compound	space group	case	observed	method	result
Ti$_5$Ta$_2$Re$_3$Ni$_2$Cu$_6$	No. 123	-	-	r²SCAN	average volume per atom 13.9 Å^3/atom
CaYNi$_4$Si$_4$	No. 65	-	-	r²SCAN	bulk modulus 131 GPa
Cr2P4O13	P21/c	(11-1) surface	-	r2SCAN+U	ionisation energy 6.74 eV
CsY5Ni4Bi4Te2	P3m1	-	-	r2SCAN+rVV10	mass density 7.50 g/cm^3; cohesive energy of the solid 4.56 eV/atom
B2 LuPd(110) surface	-	-	-	r2SCAN+rVV10	surface energy γ 1.43 J/m²
KC3ON4H	P21/c	-	-	r²SCAN	average volume per atom 11.8 Å^3/atom
ZnGa$_2$SiP$_4$	No. 121	-	-	HSE06	average volume per atom 19.7 Å^3/atom
Mg19Al6O28	R-3m	no spin	-	r²SCAN	ΔH$_f$ -3.04 eV/atom
RbPtSb	No. 198	-	-	r²SCAN	mass density 7.20 g/cm^3; energy relative to the most stable decomposition products -51 meV per atom; cohesive energy of the solid 3.57 eV/atom; DOS at the Fermi level 0.20 per eV per atom
Ba4Ta2O9	P321	-	-	r²SCAN	modulus of elasticity in shear 35 GPa; modulus of elasticity 92 GPa
Zr$_6$C$_5$As$_2$	No. 164	-	-	r²SCAN	ΔH$_f$ -0.90 eV/atom
yttrium disilicate	No. 13	-	Y2Si2O7 (phase not stated): density 4.06 g/cm³	r2SCAN+rVV10	mass density 4.20 g/cm^3; energy relative to the most stable decomposition products 43 meV per atom; cohesive energy of the solid 6.99 eV/atom
La$_2$Au(010) surface	No. 62	-	-	GGA-PBEsol	surface energy γ 0.91 J/m²
Ta4AlC3	P63/mmc	-	band gap 0 eV (β, metallic, no gap)	HSE06	calculated band gap 0.00 eV
SrCaZnBi2	Cmc21	-	-	r2SCAN+rVV10	net magnetization 0.00 Bohr magnetons per atom
Cu$_2$MgSn$_3$S$_8$	No. 166	-	Cu2MgSn3S8 (cubic, Fd-3m): band gap 1.65 eV (powder)	HSE06	calculated minimum direct band gap 1.54 eV; calculated band gap with SOC 1.44 eV